Calculated properties

r2SCAN gives Y2Pd5Ge2 (space group P4/mmm) an absorption cross section per unit volume of a small sphere in water from 400 to 700 nm of 19 μm²/μm³ and an absorption cross section per unit volume of a small sphere in water from 700 to 1350 nm of 4.1 μm²/μm³.

r2SCAN predicts that NaHg6F12 (space group R-3) has a ΔHf of -1.69 eV per atom.

r2SCAN predicts that Pd2Au5In4 (space group P2/m) has a ΔHf of -0.27 eV per atom.

r2SCAN gives Mo12AlGe3 (space group Pmmm) an optical dielectric constant (real part, 633 nm) of 6.1 and an imaginary part of the dielectric function at 633 nm of 33.

r2SCAN gives In3TaZr12 (space group P4/mmm) a R(450 nm) of 55 %, a R(550 nm) of 58 %, a R(633 nm) of 59 % and a R(650 nm) of 59 %.

r2SCAN+rVV10 predicts that Ag2BaGeSeS3 (space group Cm) has an Ag 4d orbital occupancy per atom of 9.8, an occupied Ag 4d band centre relative to the VBM of -3.97 eV, a Ba 5p orbital occupancy per atom of 6.0, an occupied Ba 5p band centre relative to the VBM of -13.30 eV, a Ge 4s orbital occupancy per atom of 1.2 and an occupied Ge 4s band centre relative to the VBM of -11.06 eV.

r2SCAN+rVV10 gives ScZnCsSe3 (space group Cmcm) a mean Bader atomic volume of cesium of 36.4 Å^3, a mean Bader atomic volume of zinc of 13.6 Å^3, a mean Bader atomic volume of scandium of 10.8 Å^3 and a mean Bader atomic volume of selenium of 34.7 Å^3.

r2SCAN predicts that PdMg4Ba (space group Pmma) has an incompressibility of 32 GPa.

r2SCAN predicts that Sn2RhMgLa (space group P4/nmm) has an incompressibility of 77 GPa.

r2SCAN+U gives ZnFeVO4 (space group C2/m) a mean Bader atomic volume of zinc of 10.7 Å^3, a mean Bader atomic volume of iron of 7.6 Å^3, a mean Bader atomic volume of vanadium of 7.7 Å^3 and a mean Bader atomic volume of oxygen of 12.2 Å^3.

r2SCAN+rVV10 predicts that VPtSe4 (space group Cm) has a V–Se nearest-neighbor distance of 2.37 angstrom and a Pt–Se nearest-neighbor distance of 2.49 angstrom.

r2SCAN gives Ga2Zn3Cu6 (space group C2/m) an electric field gradient (EFG) Vzz at gallium nuclei of 7.47 ×10²¹ V/m², an asymmetry parameter of the electric field gradient at Ga of 0.56, an unsigned quadrupole coupling constant (QCC) of Ga of 30.9 MHz and a max. NQR freq. (Ga) of 16.2 MHz.

r2SCAN+rVV10 predicts that AlBiO3 (space group R-3) has a mean Bader atomic volume of bismuth of 24.7 Å^3, a mean Bader atomic volume of aluminum of 3.1 Å^3 and a mean Bader atomic volume of oxygen of 14.0 Å^3.

r2SCAN predicts that Eu2GeMoO8 (space group I-4) has a net magnetic moment μ of 1.00 μB per atom.

r2SCAN+rVV10 predicts that Ag2InGaTe4 (space group I-4) has an energy separation between the two highest valence bands of 0.05 eV.

r2SCAN gives In3Sr2Ge (space group Pmm2) a ΔHf of -0.54 eV per atom.